Simulation summary

Pd2PtZn3 (No. 123); r2SCAN; V_zz(Pd) 5.75 ×10²¹ V/m²; (V_xx − V_yy)/V_zz at the Pd site 0.00; Pd NQCC (absolute value) 91.8 MHz; highest nuclear quadrupole resonance frequency of palladium 27.5 MHz
PuNiAs (No. 194); r2SCAN; average atomic basin volume of plutonium from Bader analysis 20.5 Å^3; average atomic basin volume of nickel from Bader analysis 14.8 Å^3; average atomic basin volume of arsenic from Bader analysis 21.2 Å^3
TaNi4Ir (No. 216); r2SCAN; density of states at the Fermi level with spin-orbit coupling 0.66 per eV per atom; spin-orbit-corrected cohesive energy E_coh 5.68 eV per atom
Cs2YPaS4 (P2/m); r²SCAN+rVV10; ΔH_f -1.93 eV per atom